* CaAg<sub>3</sub>Si<sub>2</sub> (P6/mmm, #191), same cell size and shape as CaAg<sub>3</sub>Ga<sub>2</sub>: BEEF-vdW average DOS within approximately ±0.2 eV of the Fermi level 0.444 states/eV per atom
* YRu<sub>2</sub>Ge<sub>2</sub> (I4/mmm, #139): HISS average DOS within approximately ±0.2 eV of the Fermi level 0.316 states/eV per atom
* Y<sub>3</sub>Zr (Pm-3m, #221): rev-vdW-DF2 average DOS within approximately ±0.2 eV of the Fermi level 1.345 states/eV per atom, Fermi velocity averaged over the Fermi surface 2.978 10⁵ m/s
* NiCu4 (I4/m), -2.4% biaxial strain in the (001) plane: optPBE-vdW average DOS within approximately ±0.2 eV of the Fermi level 0.430 states/eV per atom, energy difference ΔE with respect to the unstrained lattice 6.928 meV per atom, ⟨σ<sub>∥</sub>⟩ (tension positive) -4.198 GPa
* ScHfN2 (R-3m): vdW-DF-cx average DOS within approximately ±0.2 eV of the Fermi level 0.228 states/eV per atom, Fermi velocity averaged over the Fermi surface 8.566 10⁵ m/s
* LaPdCu<sub>2</sub> (R3m, #160): BLYP average DOS within approximately ±0.2 eV of the Fermi level 0.499 states/eV per atom, Fermi velocity averaged over the Fermi surface 4.428 10⁵ m/s
* RuB (I4<sub>1</sub>md, #109): PBEsol average DOS within approximately ±0.2 eV of the Fermi level 0.638 states/eV per atom, Fermi velocity averaged over the Fermi surface 3.150 10⁵ m/s, direction-averaged Drude plasma frequency 4.675 eV, intraband plasma frequency ω<sub>p</sub> (E ∥ ab) 5.058 eV, unscreened plasma frequency along c 3.793 eV, direction-averaged resistivity scaling figure of merit (ρ<sub>0λ</sub>) 9.588 10⁻¹⁶ Ω m²
* Hf<sub>2</sub>Ge (I4/mcm, #140), shear strain of +3% between the [001] and [110] directions: HSE06 average DOS within approximately ±0.2 eV of the Fermi level 0.327 states/eV per atom, energy difference ΔE with respect to the unstrained lattice 5.733 meV per atom, τ 3.283 GPa
* LiZrSe<sub>2</sub> (P-3m1, #164): HISS average DOS within approximately ±0.2 eV of the Fermi level 0.335 states/eV per atom, Fermi velocity averaged over the Fermi surface 6.257 10⁵ m/s
* Zr<sub>3</sub>Pt<sub>2</sub>LiZn<sub>3</sub> (P-62m, #189): PBEsol average DOS within approximately ±0.2 eV of the Fermi level 0.580 states/eV per atom
* PtAlSi (P4/nmm, #129), same cell size and shape as PtGaSi: r2SCAN average DOS within approximately ±0.2 eV of the Fermi level 0.314 states/eV per atom, direction-averaged Drude plasma frequency 6.525 eV, intraband plasma frequency ω<sub>p</sub> (E ∥ ab) 6.954 eV, unscreened plasma frequency along c 5.567 eV, direction-averaged resistivity scaling figure of merit (ρ<sub>0λ</sub>) 11.82 10⁻¹⁶ Ω m², basal-plane ρλ 10.32 10⁻¹⁶ Ω m²
* Y<sub>2</sub>In (P6<sub>3</sub>/mmc, #194), +2.4% uniaxial deformation along [1-100]: HSE06 average DOS within approximately ±0.2 eV of the Fermi level 1.021 states/eV per atom, energy difference ΔE with respect to the unstrained lattice 2.111 meV per atom, applied uniaxial stress (σ > 0 for tension) 0.970 GPa